First-principles data

When the band of the Mo-N stretch of N bonded to C and Mo (mixed with the C-N stretch of N bonded to C and Mo; rock of CH3 bonded to C; one mode per cell) at the reacting site after the step O-H* + Mo(NtBu)2(NMe2)2 → O-Mo(NtBu)2(NMe2)* + HNMe2 on α-cristobalite SiO2(101) with 4.9 single silanols per nm² (1.6 nm² cell) is calculated with rev-vdW-DF2 (remark: the product may have lower forms), the average length of the stretching bonds is 1.788 Å.